Computed values

formula; system; method; remark; segregation energy from a substitutional site in bulk Ru (negative if bound) [eV]
Al in hcp Ru at the symmetric tilt grain boundary with boundary plane (10-12) and rotation axis [1-210]; substituting for Ru 2.9 Å from the boundary plane, one solute atom per 0.69 nm²; DFT-r2SCAN; this method missed its lab check; -0.21